{"compound": "amorphous InGaZnO4", "system": "In atom (neighbours O at 2.10, 2.17, 2.19, 2.21, 2.25 and 2.34 Å; nearest metal Ga at 2.97 Å; 4.35 Å from the defect) at an O vacancy (charge +1; the missing O was bonded to 1 Ga and 2 Zn; nearest metals Ga at 1.7 Å, Zn at 2.1 Å, Zn at 2.4 Å, Ga at 3.2 Å and Ga at 3.4 Å)", "method": "r2SCAN meta-GGA", "remark": "a learned potential made the glass; it may ionize in a larger cell; this form is never the stable one in HSE06", "site-projected s spin magnetisation (PAW sphere) [electrons]": 0.002, "p-orbital spin population in the atom's PAW sphere [electrons]": 0.000, "l = 2 spin population in the atom's PAW augmentation sphere [electrons]": 0.000}